Calculated properties

## hexagonal Sc2As(10-10) surface (P-62m), slab thickness = 6.3 Å
LDA results
surface formation energy: 1.4 J/m^2

## hexagonal ordered HfSb0.25As0.25P0.5(11-20) surface (P-6m2), slab thickness = 3.7 Å
PBEsol results
surface formation energy: 1.4 J/m^2

## rhombohedral KHS(11-20) surface (R3m), slab thickness = 7.4 Å
PBEsol results
surface formation energy: 0.2 J/m^2

## tetragonal Cu4YAs2(1 0 0) surface (P4_2/mnm), slab thickness = 7.3 Å
SevenNet-0 (machine-learned potential) results
surface formation energy: 0.9 J/m^2

## HoVO4 (I41/amd), (110) surface, 10.0 Å film
PET-OMat-S+D3(BJ) (machine-learned potential) results
surface formation energy: 1.0 J/m^2

## hexagonal PdZrSi(10-10) surface (P-62m), slab thickness = 11.4 Å
r2SCAN results
surface formation energy: 2.3 J/m^2

## tetragonal Zn3AuCa(1 0 0) surface (I4mm), slab thickness = 6.1 Å
PBEsol results
surface formation energy: 1.0 J/m^2

## tetragonal ZnTi(1 0 1) surface (P4/mmm), slab thickness = 18.0 Å
r2SCAN results
surface formation energy: 2.0 J/m^2